Simulation summary

Formula  Space group  System  Theory  Result
Janus SnSSe  -  nanosheet, 3-layer stack  PBE+D3(BJ)  mean distance to the nearest neighbour 2.639 Å; height between the outermost atoms 14.91 Å; mean spacing of the layers 5.920 Å
NiAsP  Pca21  (010) surface, 5.6 Å film  DFT (LDA)  work function 4.68 eV